1. second reaction intermediate for cleavage of the Si–N bond in Si(NH2)3-NHSi(NH2)3 (silicon nitride cluster model) by HF2⁻ in aqueous solution, 3 further explicit waters, etchant at 1 mol/L, associative path; at this point: adduct: B3LYP-D4/C-PCM Si-N bond distance (bond to the leaving group) 1.850 Å, d(Si–F) of the new bond 1.708 Å, entering group–reaction centre–leaving group bond angle 91 °
2. elementary step MoH2* + H* → MoH* + H2* on Mo(110): r2SCAN+rVV10//rev-vdW-DF2 (remark: the same calculation in rev-vdW-DF2 missed its lab check; only an estimate, as no saddle converged) Ea relative to separately adsorbed reactants 1.29 eV
3. phosphosilicate glass with one P to eight Si (modelled as Si32P4O74), reaction P=O + HF → P(F)-OH of one molecule with one P=O bond, at one 1.46 Å bond picked for a low transition state, with the attacked P bonded to 4 O, and the double bond's O to 1 P: rev-vdW-DF2 on r2SCAN+rVV10 geometries (remark: the same calculation in r2SCAN+rVV10 missed its lab check on reaction energies; the glass is a bond-switching model) reaction energy ΔE referenced to the isolated molecule and the bare glass, negative if favorable -0.10 eV
4. MoBr4···SiH4 precursor complex on the gas-phase silylation pathway to Mo(SiH3)Br3 + HBr, triplet spin state: r2SCAN-D4//ωB97X-D3(BJ) (remark: not checked against measurements) enthalpy minus the summed enthalpies of the isolated reactants, all at 298 K -1.3 kJ/mol
5. amorphous Al2O3 with 7.2 OH per nm², reaction O-H* + MoO2Cl2 → O-MoO2Cl* + HCl at a full inhibitor layer of ethanol (bound by EtOH + OH* → C2H5O* + H2O; 5.4 per nm²), less one molecule per cell,, 1.11 nm² cell, gas at 10 Pa: transition-state theory on r2SCAN+rVV10 (remark: not checked against measurements; one patch of a glass that a learned potential made; the slab has a lower form; with estimated vibrations) log10 of the prefactor of the reaction from the adsorbed state in s⁻¹ at 400 °C 13.2, log10 k_fwd (k_fwd in s⁻¹, adsorbed reactant) at 400 °C 9.1
6. bare Cu(111), reaction Mo(MeCp)(CO)2(NO) → Mo(MeCp)(CO)2* + NO* (Mo(MeCp)(CO)2(NO) = dicarbonyl(methylcyclopentadienyl)(nitrosyl)molybdenum), 0.88 nm² cell, gas at 10 Pa: transition-state theory on rev-vdW-DF2//r2SCAN+rVV10 (remark: this method missed its lab check on sticking probabilities; a structure isn't fully relaxed) log10 k_fwd (k_fwd in s⁻¹, adsorbed reactant) at 250 °C 6.9
7. gas-phase reaction e + RhO(OH)2 → Rh(OH)2 + O⁺ + 2e: r2SCAN-D4//ωB97X-D3(BJ) (remark: not checked against measurements) 0 K thermochemical threshold energy 18.24 eV
8. w-AlN with 6.25% Hf and 2.08% compensating vacancies on the cation sublattice, stress-free, Al44Hf3N48 SQS supercell, one configuration, monodomain: DFT-LDA (remark: the same calculation in r2SCAN+rVV10 missed its lab check) d33 8.4 pm/V, d31 -3.2 pm/V, d15 -3.5 pm/V, clamped-film piezoelectric coefficient d33,f along c 6.03 pm/V
9. gaseous W(CO)2(PH3), name: dicarbonyl(phosphine)tungsten: ωB97M-V without VV10//ωB97X-D3(BJ) (remark: not checked against measurements) mean static electronic polarizability volume α′ 15.8 Å^3
10. amorphous SiO2 with 4.1 OH per nm², reaction [C4H7O2]* + MoO2Cl2 → Cl* + [C4H7O2]MoO2Cl at a full inhibitor layer of butanoic acid (bound by nPrCOOH + OH* → C4H7O2* + H2O; 3.4 per nm²), less one molecule per cell,, 1.45 nm² cell, gas at 10 Pa: transition-state theory on HSE06-D3(BJ)//r2SCAN+rVV10 (remark: not checked against measurements; from a constrained structure, not a true saddle; one patch of a glass that a learned potential made; the separated products may be too high; the slab has a lower form; with estimated vibrations) log10 of the net rate per site in s⁻¹ at 250 °C, for this reaction in the absence of competing ones -8.1, log10 of the net rate per site in s⁻¹ at 400 °C, for this reaction in the absence of competing ones -6.5, log10 of the net rate per site in s⁻¹ at 550 °C, for this reaction in the absence of competing ones -5.4
11. hydroxylated ZrO2(-111) in the monoclinic phase, with 4.5 bridging OH/nm², reaction O-H* + MoO2Cl2 → O-MoO2Cl* + HCl at a full inhibitor layer of (dimethylamino)trimethylsilane (bound by SiMe3(NMe2) + H* → SiC3H9* + C2H7N; 3.0 per nm²), at a gas pressure of 10 Pa, in a 1.33 nm² simulation cell: transition-state theory on optB88-vdW//r2SCAN+rVV10 (remark: not checked against measurements; from a constrained structure, not a true saddle; the top may be a constrained point on the way into the layer; with estimated vibrations) log10 k_fwd (k_fwd in s⁻¹, adsorbed reactant) at 400 °C 2.5
12. H-covered Ge(111), reaction PH3(g) + H* → PH2* + H2(g) (exchange with a surface group; the two bonds swap partners) at a surface Ge atom, surface cell area 1.25 nm²: transition-state theory on RPBE//r2SCAN+rVV10 (remark: not checked against measurements) log10 of the number of barrier crossings per second per free site from the gas at 1 Torr, 300 °C -15.5, log10 of the number of barrier crossings per second per free site from the gas at 1 Torr, 400 °C -12.7, log10 of the number of barrier crossings per second per free site from the gas at 1 Torr, 500 °C -10.6
13. removal of one hydrogen atom from an isolated InHBr2 molecule to leave InBr2: CCSD(T)//ωB97X-D3(BJ) (remark: not checked against measurements) dissociation energy at 0 K 2.80 eV
14. perovskite-phase SrTiO3, (001) film clamped to the lattice of SrVO3, space group I4cm, pseudocubic axes a ≤ b, single domain at 0 K and fixed strain: DFT-LDA (remark: the same calculation in r2SCAN+rVV10 missed its lab check; seems to include a switch that may be irreversible; the cell is polar, so this may be a frozen ferroelectric's response; r2SCAN+rVV10 missed a lab check of how strain shifts anatase's soft mode; omits the quantum motion that keeps real SrTiO3 non-polar) induced polarization along the film normal at E = 1 MV/cm (softer bias polarity) 41.89 μC/cm2, stored energy density U (E = 1 MV/cm, out of plane, softer polarity) 2.93 J/cm³
15. the gas-phase dissociative ionization e⁻ + BCl2(OEt) → BCl(OEt) + Cl⁺ + 2 e⁻: PBE0-D3(BJ)//ωB97X-D3(BJ) (remark: not checked against measurements) 0 K thermochemical threshold energy 18.05 eV
16. elementary step Ta(CH3)Cl* + * → Ta(CH3)* + Cl* on Al3Ta(110) with Al termination: optB88-vdW//rev-vdW-DF2 (remark: the same calculation in rev-vdW-DF2 missed its lab check) intrinsic activation energy of the surface step, from the adsorbed reactant 0.78 eV
17. amorphous multicomponent oxide with In, Ga and Zn cations in a mole ratio of 1:1:4, O atom (bonded to 1 In, 1 Ga and 2 Zn; 3.23 Å from the defect) at an O vacancy holding two H (charge +2; as one H on metal and a hydroxyl; the missing O was bonded to 1 Ga and 2 Zn; nearest metals Ga at 1.8 Å, Zn at 1.9 Å, Zn at 2.9 Å, Ga at 3.3 Å and Zn at 3.4 Å): LAK on r2SCAN geometries (remark: such values missed their lab check; a learned potential made the glass) C_Q(¹⁷O) -2.78 MHz
18. H-passivated Si0.25Ge0.75(001)-2×1, except at the reaction site, reaction SiH2Cl2(g) → SiH2Cl* + Cl* (dissociative adsorption) at the two atoms of one dimer (bare Si and bare Si), surface cell area 2.51 nm²: rev-vdW-DF2//r2SCAN+rVV10 (remark: not checked against measurements; one random arrangement of the alloy) E_ads before reaction (negative = bound) -0.40 eV, reaction energy relative to the separated reactants -2.13 eV
19. m-HfO2 (-111) slab in vacuum (P21/c, 6 cation layers), bare, doped with 1 Zr for Hf per 44 Å² cell, dopants in the second cation layer: r2SCAN+rVV10 (remark: this method missed its lab check) segregation energy from the film's middle (negative if favorable) -0.003 eV per Zr
20. Ni adatom defect in free-standing monolayer phosphorene: HSE06 hybrid DFT (remark: the carrier is lower when delocalised; the same atoms are lower as another defect; such values missed their lab check) (0/-1) charge transition level above the VBM 1.95 eV, (0/-1) charge transition level below the CBM -0.35 eV, vacuum-referenced (0/-1) charge transition level -3.51 eV
21. polar orthorhombic HfO2 (space group 29) with cation-site Pb at 9.38% and compensating O vacancies on 4.69% of the O sublattice, zero stress, single Hf29Pb3O61 SQS cell, homogeneous polarization switching with polar and spacer layers interchanged: DFT-LDA (remark: not checked against measurements) ΔEsw (switching barrier) 59.2 meV per formula unit, energy of the switched state referenced to the as-built state, dopants staying on the same sites 51.2 meV per formula unit, switched charge density along c divided by two (Ps) 44.4 μC/cm2
22. HCl adsorbate on 4H-SiC(000-1) with a complete C–H termination layer, coverage 1.02 × 10¹⁴ cm⁻², molecular state: RPA@PBEsol//r2SCAN+rVV10 (remark: not checked against measurements) ΔE_ads (negative means binding) -0.10 eV
23. GeAsSe (space group Pnna), C interstitial (C_i): DD-RSH-CAM (remark: a lower state may be missing; this method missed its lab check on levels) 0–0 transition energy for electron capture starting from charge state +1 1.45 eV, relaxation energy for electron capture in charge state +1 0.18 eV, mean phonon energy Eph for capture of an electron by the +1 charge state 27 meV, classical energy barrier to non-radiative electron capture by the defect in charge state +1 2.16 eV, PL peak position for radiative electron capture by the +1 charge state 1.26 eV, FWHM at 300 K of the luminescence from electron capture by a centre of charge +1 0.24 eV
24. Ti7Br16 (space group Pnnm): RPBE//rev-vdW-DF2 (remark: not checked against measurements; has imaginary modes; open d shells are described poorly without a U) ΔHf(298 K) from Ti(s) and Br2(g, 1 bar), harmonic approximation -1.093 eV per atom
25. acetic acid adsorbed on hydroxylated monoclinic HfO2(001), with 7.6 bridging OH per nm², coverage 0.95 × 10¹⁴ cm⁻², molecular state: ωB97M-V//r2SCAN+rVV10 (remark: not checked against measurements; at best metastable, as a reacted form is lower in r2SCAN+rVV10) ΔE_ads (negative means binding) -1.33 eV
26. titanium disilicide (space group Fddd), Pt dopant on a Ti site (Pt_Ti), a < b < c axis setting: RPBE (remark: not checked against measurements) formation energy relative to the most stable Pt site in the extreme Ti-rich limit, where a native defect has zero formation energy 1.34 eV, formation energy relative to the most stable Pt site in the extreme Si-rich limit, where a native defect has zero formation energy 0.00 eV, formation energy relative to the most stable Pt site, at the midpoint of the chemical potential range 0.00 eV
27. a free-standing (100) film of 3 cation layers cut from body-centred tetragonal (P42/mnm) ZnO, indexed on a 5.5 × 5.5 × 3.3 Å cell, bare: one-shot HSE06 on r2SCAN+rVV10 orbitals and geometries (remark: this method missed its lab check; the k-mesh can miss a band edge) ionisation energy from the bulk band edge (mean of both faces) 7.08 eV
28. CsCl-type RuSi(110) slab with one B-for-Ru substitution 4.2 Å below its Ru/Si-terminated surface, boron relaxes away from the ideal site: rev-vdW-DF2 (remark: this method missed its lab check on pure metals) E_form(B_Ru) with respect to BH3(g) − 3/2 H2(g) and solid Ru 2.68 eV
29. a-In-Zn-O (cation ratio In:Zn = 5:1), Zn atom (bonded to 4 O at 1.92 to 1.97 Å), defect-free, melt-quenched sample 2: r2SCAN meta-GGA (remark: such values missed their lab check; a learned potential made the glass) ⁶⁷Zn quadrupole coupling constant (C_Q) -16.8 MHz, asymmetry ηQ of the quadrupole coupling tensor 0.20
30. gaseous PtHF5: r2SCAN-D4//ωB97X-D3(BJ) (remark: the singlet is spin-contaminated, so the true gap may be twice this; a species has a lower, rearranged form; strong spin-orbit coupling is left out) ΔE(triplet → singlet) 69.2 kJ/mol
31. gaseous Mo(O2CH)3, name: tris(formato)molybdenum: ωB97M-V without VV10//ωB97X-D3(BJ) (remark: not checked against measurements) mean static electronic polarizability volume α′ 12.5 Å^3
32. titanium trialuminide (space group I4/mmm), carbon trapped by the aluminum vacancy, minimum-energy site among the crystallographically distinct Al positions: PBEsol on rescaled r2SCAN geometries (remark: not checked against measurements) base-10 logarithm of the number of vacancies per host atom needed to bind half of the carbon atoms at 100 °C -7.4, base-10 logarithm of the number of vacancies per host atom needed to bind half of the carbon atoms at 400 °C -4.5, base-10 logarithm of the number of vacancies per host atom needed to bind half of the carbon atoms at 800 °C -3.2